Simulation summary

According to RPBE//r2SCAN+rVV10, the reaction O-H* + Si2H6 → O-SiH3* + SiH4 (first ligand exchange) on alpha-cristobalite SiO₂ (101) surface, single silanol coverage 4.9 /nm² (1.63 nm² cell) (remark: r2SCAN+rVV10 missed its lab check on barriers; a lower path may exist) has a forward reaction barrier from the adsorbed state of 1.71 eV, a TS energy vs. separated reactants of 1.96 eV, a barrier for the back reaction of the adsorbed products of 2.52 eV and an overall energy barrier including desorption (largest rise from any state to a later one) of 1.96 eV.

According to RPBE//r2SCAN+rVV10, the etch step (*Si)SiF3 + HF(g) + H2O(g) → *SiH + H2O(g) + SiF4(g) (HF breaking the last Si-Si back bond, with H2O as the proton's relay; once the site has reacted with 2 HF) on dimer-reconstructed Si(100)-(2×1) surface with each dimer atom capped by one H (1.18 nm² cell) (remark: r2SCAN+rVV10 missed its lab check on barriers) has an intrinsic barrier from the adsorbed state of 1.54 eV, an ETS relative to the separated reactants of 1.38 eV and an ETS − E_products(ads) of 2.94 eV.